{"compound": "monolayer GaSe stacked on monolayer HfSSe", "method": "r2SCAN+rVV10 with HSE06 band edges", "conduction band offset of GaSe with respect to HfSSe [eV]": 1.414}